Simulation summary

Crystal, Space group, Case, Functional, Remark, Result
bixbyite In2O3, Ia-3, "Se on O's site, charge +4, Se relaxed off the site, like an interstitial beside a vacancy, no free-carrier scattering, 1e20 defects/cm³", HSE06 (partly with r²SCAN force constants) + T-matrix and Boltzmann transport, the same calculation in r2SCAN missed its lab check on dopants that give free carriers; the defect's scattering is probably a little low, LTC at 300 K with the defect modelled solely by changes in interatomic force constants 6.50 W m-1 K-1
bare β-Si3N4 (0001) surface, -, "Xe atom (bonded to Si of the surface) of reacted XeF2 (split into Xe (on Si) and 2 × F (on Si)), coverage 0.67 per nm²", r²SCAN+rVV10, "the surface is metastable, as it has a lower form; other products may be lower", xenon–silicon bond distance to the surface 2.86 Å; height z (z = 0 at the top heavy atom of the adsorbate-free surface) 2.1 Å
rhombohedral MoS2, -, substitutional strontium on the molybdenum site (SrMo), r²SCAN+rVV10, this charge state isn't settled, Bader charge of the Sr atom in charge state 0 1.32 e; Bader charge of the Sr atom in charge state -3 1.25 e
amorphous HfO2 film on amorphous In2O3, -, "O vacancy with 2 N in place of 2 O beside it (charge +2; 0.6 Å into the amorphous In2O3 from the interface; nearest its centre are Hf at 1.5 Å, N at 1.9 Å and N at 1.9 Å) in a stack", PBEsol on HSE06 geometries, atoms' shifts narrowly missed their lab check; one small model of the interface; includes a wider rearrangement of the stack, "O 1s ΔBE due to the defect (initial state, single atom, r = 4.5 Å from the defect centre) 0.27 eV"
MgSiO3 in non-crystalline form, -, "reaction Si-O + HBr → Si-Br + H-O of one molecule with one Si-O bond, lowest found in a search over such bonds", PBE0-D3(BJ) on r²SCAN+rVV10 geometries, the same calculation in r2SCAN+rVV10 missed its lab check on reaction energies; a learned potential made the glass; the search is unsure in glasses with a metal; the attacked bond doesn't fully break, E(product) − E(empty glass) − E(free molecule) 0.31 eV
"initially bare tetragonal SrTiO3(001), TiO2-ended, after replacing 2.5 O per nm² by S", -, 1.21 nm² cell, r²SCAN+rVV10, "a rebuilt layer, which a real surface needn't reach", "vacuum-level shift ΔE_vac from the unmodified surface, with the slab-interior potential as reference -0.13 eV"
"Al2O3 (amorphous, 7.2 surface OH per nm²)", -, "C atom (in C2H5Zn; bonded to 3 H and C) of the adsorbed product of the step O-H* + ZnEt2 → O-ZnEt* + C2H6, coverage 0.90 per nm²", r²SCAN+rVV10, "one small patch, and a learned potential made the glass; the surface is metastable, as it has a lower form; the product may have lower forms", smallest bond length d(C–H) 1.09 Å; maximum C–H bond length 1.10 Å; carbon–carbon bond length 1.53 Å; height z (z = 0 at the top heavy atom of the adsorbate-free surface) 0.8 Å
amorphous In-Zn oxide (In:Zn = 1:1), -, "O atom (bonded to 3 In and 1 Zn; 3.64 Å from the defect) at an O vacancy with one H 2.3 Å away (charge -1; as H on metal; the missing O was bonded to 1 In and 3 Zn; the metals nearest to the vacant site are In at 1.9 Å, Zn at 2.0 Å, Zn at 2.2 Å, Zn at 2.2 Å and In at 3.0 Å)", r2SCAN meta-GGA, "such values missed their lab check; a learned potential made the glass; it may ionize in a larger cell; metals trap two of the electrons, and in HSE06 such forms are almost never as stable as charge +1", ¹⁷O C_Q 2.39 MHz; quadrupolar asymmetry parameter ηQ 0.18
"TiN(111), with a full layer of O in the places of the next N, and H on one O in three", -, "C atom (in C2H5Zn; bonded to 2 H, C and Zn) of the adsorbed product of the step O-H* + ZnEt2 → O-ZnEt* + C2H6, coverage 1.08 per nm²", r²SCAN on r²SCAN+rVV10 geometries, an idealized termination; the product may have lower forms, ground-state Bader charge of C -0.30 e
bare (111)-oriented copper surface, -, "F atom (in F5Mo; bonded to Mo) of the adsorbed product of the step MoF6 → MoF5* + F*, coverage 1.14 per nm²", RPBE ΔSCF on r²SCAN+rVV10 geometries, not checked against measurements; may be in another magnetic state; the product may have lower forms, "BE(F 1s) + Φ(adsorbate-free surface) − BE(F 1s, F bonded to Mo in MoF6 gas) -4.99 eV"
wurtzite AlN, P6_3mc, "oxygen–calcium complex (ON–CaAl), charge +1, spin 1/2, about C1 symmetry, nucleus: Ca with 4 N at 2.16 to 2.86 Å and 1 O at 2.20 Å, part of the defect, 2.22 Å from the atom with the most spin", PBEsol on HSE06 geometries, the isotropic part lacks core polarization, isotropic ⁴³Ca hyperfine coupling a 3.07 MHz; anisotropic ⁴³Ca hyperfine constant b (A∥ = a + 2b) -7.26 MHz
V2N, P-31m, "vacancy-mediated beryllium diffusion, on V's site, paired with a vacancy of V", PBEsol on r²SCAN geometries, the same calculation in r2SCAN missed its lab check; a structure wasn't relaxed in its final electronic state, diffusion activation energy at constant vacancy concentration 2.20 eV
"AlN with dual cation substitution by Ca (8.33%) and Zr (8.33%) in the layered-hexagonal (h-BN-type) phase, layers held planar", -, "clamped to the wurtzite phase's (0001) plane at +1% biaxial strain, one quasi-random Al40Ca4Zr4N48 cell", r²SCAN+rVV10, not checked against measurements, a 3.239 Å; cell parameter c 4.503 Å
amorphous In-Ga oxide (In:Ga = 1:2), -, "O atom (bonded to 1 In and 2 Ga; 3.85 Å from the defect) at an O vacancy (charge +2; the missing O was bonded to 2 In and 1 Ga; nearest metals In at 2.1 Å, Ga at 2.2 Å, In at 2.5 Å, In at 2.9 Å and In at 3.1 Å)", HSE06 on r²SCAN geometries, such values missed their lab check; a learned potential made the glass; includes a lasting rearrangement of the glass, ¹⁷O C_Q 4.22 MHz
"wurtzite Al0.67Sc0.33N (0001) film on a Mo(110) bottom contact and under a W(110) top contact, electrodes shorted", -, "8 cation planes thick, ordered alloy with zigzag chains of the rarer cation, bcc Mo and bcc W strained to fit the film, abrupt single-domain model, polarized away from the top interface, at the interface that the polarization points away from", r²SCAN+rVV10, not checked against measurements, Sc(film)–W(electrode) contacts per unit interface area 15.7 per nm²; closest Sc(film)···W(electrode) contact 2.70 Å; average Sc(film)–W(electrode) contact distance 3.31 Å
gaseous CoCl2, -, name: cobalt dichloride, G0W0@ωB97X-D3(BJ)//ωB97X-D3(BJ), not checked against measurements, "binding energy of the occupied level numbered 1 from the HOMO, degenerate sets counted once 11.2 eV; binding energy of the occupied level numbered 2 from the HOMO, degenerate sets counted once 11.8 eV; binding energy of the occupied level numbered 3 from the HOMO, degenerate sets counted once 12.0 eV; binding energy of the occupied level numbered 4 from the HOMO, degenerate sets counted once 12.3 eV; binding energy of the occupied level numbered 5 from the HOMO, degenerate sets counted once 12.4 eV; binding energy of the occupied level numbered 6 from the HOMO, degenerate sets counted once 12.5 eV"
interstitial H in amorphous In-Mg oxide (In:Mg = 5:1), -, mean over sites, HISS, a learned potential made the glass; not checked against measurements, "minimum activation energy for a single proton jump to another O, charge state +1 0.69 eV"
"initially bare monoclinic HfO2(-111), after adding 10.7 HF per nm²", -, "one impact of a neutral 25 eV Ar atom, incident along the normal, on a line that passes 1.26 Å from H 0.3 Å below the top and 1.79 Å from F 0.2 Å below the top, slab at 0 K", r²SCAN molecular dynamics, "not checked against measurements; the total energy wasn't well conserved; one trajectory, not a mean", kinetic energy of the scattered Ar 3.08 eV; energy ratio E1/E0 of the scattered Ar projectile 12.3 %; kinetic energy of the H2O ejected from the front 0.38 eV; rotational and vibrational kinetic energy of the H2O ejected from the front (as it comes clear) 0.17 eV; kinetic energy of the HF ejected from the front 0.74 eV; rotational and vibrational kinetic energy of the HF ejected from the front (as it comes clear) 0.13 eV
"indium gallium oxide (amorphous, 2 In per 1 Ga)", -, "O atom (bonded to 2 In and 2 Ga at 1.97 to 2.38 Å), defect-free, quenched sample 8", r2SCAN meta-GGA, such values missed their lab check; a learned potential made the glass, ¹⁷O C_Q 3.16 MHz; quadrupolar asymmetry parameter ηQ 0.63
additional O atom in a-Ni50Ta50, -, "mean over cells, without zero-point energy", PBEsol on rescaled r²SCAN geometries, "not checked against measurements; the glass itself settled at a site, which makes this unsure; a most stable site has a host atom moved to another place, and a lower one may have been missed; a learned potential made the glass", solution energy per atom at the most stable site relative to triplet O2 gas -3.91 eV
"bare α-quartz SiO2(0001), closed by siloxane bridges", -, "band of the rock of CH3 bonded to Si (the highest in wavenumber of 3 such; 3 modes per cell) at the reacting site after the step SiMe3(NMe2) → SiMe3* + NMe2*, 1.4 nm² cell", rev-vdW-DF2, not checked against measurements; the product may have lower forms, infrared intensity per cell for polarization perpendicular to the surface 69 km/mol
bare β-Ga2O3(010), -, "etch step (*F)(*O)2(*OH)GaF2 → the surface without it + GaF3(g) (GaF3 leaving; once the site has reacted with 3 HF), 1.37 nm² cell", HSE06-D3(BJ)//r²SCAN+rVV10, "not checked against measurements; other bonds change too; the surface is metastable, as it has a lower form", reaction energy to separated products 3.68 eV; desorption energy E_des of the volatile product 2.94 eV
"GaN(0001) with θ(Cl) = 3/4 ML, 1 ML being one per top Ga", -, "one impact of a neutral 25 eV Xe atom, incident along the normal, on a line that passes 1.42 Å from Cl 1.8 Å above the top and 0.16 Å from Ga 0.1 Å below the top, slab at 0 K, depths below the host's highest atom, negative above it", r²SCAN molecular dynamics, "one trajectory, not a mean", potential energy change at 1.3 fs -0.04 eV; potential energy change at 11.6 fs 0.01 eV; potential energy change at 22.3 fs 0.53 eV; potential energy change at 33.1 fs 2.60 eV; potential energy change at 46.7 fs 5.81 eV; potential energy change at 62.3 fs 7.84 eV
As_Al near the Al2O3/In0.5Ga0.5As(001) heterointerface on the cation-terminated face, -, "5.8 Å into the amorphous Al2O3 from interface 1, the upper cation-terminated (001) face of In0.5Ga0.5As against Al2O3, at a site bonded to 5 O, Fermi level at the VBM of In0.5Ga0.5As, against grey As and fcc Al", HISS, one site in one model; includes a wider rearrangement of the stack; not converged with the cell's size; a hybrid's energy for a metal is a doubtful reference; not checked against measurements, "ΔEf, charge state 0 5.62 eV"